DFT results

The (111) surface of Nb2Ru6B in Fm-3m (film thickness 18.2 Å) was studied in WC (remark: doubtful: it includes the strain energy of another functional's geometry), where its surface energy equals 3.07 J/m2.

Within DFT (r2SCAN), the (010) surface of CdHgZnSe3 in Cm (8.4 Å film) is found to have a surface energy of 0.29 J/m2.

The (100) surface of CaRuCoAs2 in I-4m2 (5.9 Å film) was studied in HSE12s (remark: doubtful: it includes the strain energy of another functional's geometry), where its surface energy equals 1.48 J/m2.

The (001) surface of ScFe4Si2 in P42/mnm (film thickness 9.3 Å) was studied in DFT (r2SCAN) (remark: doubtful: it includes the strain energy of another functional's geometry), where its surface energy equals 2.11 J/m2.

The (110) surface of IrPdSi2 in P21/m (8.8 Å film) was studied in optB88-vdW (remark: doubtful: it includes the strain energy of another functional's geometry), where its surface energy equals 2.07 J/m2.

The (11-20) surface of RbScTe2 in P63/mmc (film thickness 8.5 Å) was studied in GAM (remark: doubtful: it includes the strain energy of another functional's geometry), where its surface energy equals 0.18 J/m2.

The (11-20) surface of CsCaSbBr6 in P312 (3.7 Å film) was studied in HISS (remark: doubtful: it includes the strain energy of another functional's geometry), where its surface energy equals 0.17 J/m2.

The (100) surface of Ta2WTiC4 in I-4m2 (film thickness 6.6 Å) was studied in DFT (PBEsol), where its surface energy equals 1.77 J/m2.

Within DFT (r2SCAN), the (100) surface of TiRhPtZn in I-4m2 (film thickness 4.0 Å) is found to have a surface energy of 2.16 J/m2.

The (11-20) surface of La2RhPtP2 in P-6m2 (film thickness 6.2 Å) was studied in GAM (remark: doubtful: it includes the strain energy of another functional's geometry), where its surface energy equals 0.98 J/m2.

Within hybrid DFT (HSE06), the (100) surface of Pt4Pd4Bi in I4/mmm (film thickness 16.9 Å) (remark: doubtful: it includes the strain energy of another functional's geometry) is found to have a surface energy of 1.57 J/m2.

The (10-10) surface of Ba2PdSn6 in P-3m1 (film thickness 5.9 Å) was studied in DFT (PBEsol), where its surface energy equals 0.48 J/m2.